With RPBE//rev-vdW-DF2, we obtain for atomic H adsorbed on Si-terminated Mo3Si(110) precovered with 14.8 F per nm² (1.35 nm² cell) (remark: the same calculation in rev-vdW-DF2 missed its lab check on clean surfaces; the surface itself rearranges; the layer rearranges into a lower form than its reference; may include a further rebuilding of the surface) an E_form (ref. H2(g)) of -0.08 eV and a shift in adsorption energy vs. the clean surface (positive if weaker) of -0.14 eV.
Calculations on a neutral vacant rhodium site in rhodium silicide (space group #62) (chemical potentials bounded by the elemental phases or spontaneous vacancy formation, competing compounds not considered) with RPBE on r²SCAN geometries (remark: not checked against measurements) yield an E_f (Rh-rich) of 2.72 eV and an E_f (Si-rich) of 1.14 eV.